Simulation summary

| Crystal | Case | Method | Remark | Thermochemical reaction threshold ΔE(0 K) [eV] |
|---|---|---|---|---|
| gas-phase dissociative ionization e⁻ + nBuSH → CH3CH2CH2CHSH + H⁺ + 2 e⁻ | parent molecule: 1-butanethiol | PBE0-D3(BJ)//ωB97X-D3(BJ) | not checked against measurements | 17.43 |